Calculated properties

Sn3AuLa2 (Fmmm) was studied in r²SCAN, where its L* equals 75, its a* equals 4, its CIE b* equals 1 and its metric chroma C*_ab equals 4.
Sn3PtCa4 (Pmm2) was studied in r²SCAN, where its L* equals 73, its a* equals -2, its CIE b* equals 6 and its metric chroma C*_ab equals 6.
In3CuPd2Sc3 (P-62m) was studied in r²SCAN, where its L* equals 80, its a* equals 0.00, its CIE b* equals 11 and its metric chroma C*_ab equals 11.
SnAgZr2 (P4/mmm) was studied in r²SCAN, where its L* equals 72, its a* equals 0.00, its CIE b* equals 1 and its metric chroma C*_ab equals 1.
Al5W2 (P4/mbm) was studied in r²SCAN, where its L* equals 78, its a* equals 0.00, its CIE b* equals 6 and its metric chroma C*_ab equals 6.
Rh5Zr2Si (Pbam) was studied in r²SCAN, where its L* equals 79, its a* equals 0.00, its CIE b* equals 1 and its metric chroma C*_ab equals 1.
ZnAuY (P-62m) was studied in r²SCAN, where its L* equals 80, its a* equals -6, its CIE b* equals -1 and its metric chroma C*_ab equals 6.
Fe3Cr2Ge2 (R3m) was studied in r²SCAN, where its L* equals 78, its a* equals 3, its CIE b* equals 3 and its metric chroma C*_ab equals 4.
Within r²SCAN, Al3In2Ba3 (P6_3/mmc) is found to have a L* of 76, an a* of 2, a CIE b* of 0.00 and a metric chroma C*_ab of 2.
IrNb8 (Fmmm) was studied in r²SCAN, where its L* equals 85, its a* equals -1, its CIE b* equals 5 and its metric chroma C*_ab equals 5.
Within r²SCAN, ZnNiCoHf (F-43m) is found to have a L* of 78, an a* of -4, a CIE b* of 11 and a metric chroma C*_ab of 11.
B2 NiMn was studied in r²SCAN, where its L* equals 74, its a* equals 1, its CIE b* equals 12 and its metric chroma C*_ab equals 12.
Y6AuSe5 (C2/m) was studied in r²SCAN, where its L* equals 70, its a* equals 2, its CIE b* equals 20 and its metric chroma C*_ab equals 20.
Within r²SCAN, La2MgAu4Sn (P-3m1) is found to have a L* of 78, an a* of 0.00, a CIE b* of 8 and a metric chroma C*_ab of 8.
Within r²SCAN, Mg2Sn (Pnma) is found to have a L* of 83, an a* of -2, a CIE b* of -6 and a metric chroma C*_ab of 6.
Within r²SCAN, Al5ZnY6 (Cmmm) is found to have a L* of 82, an a* of 0.00, a CIE b* of 3 and a metric chroma C*_ab of 3.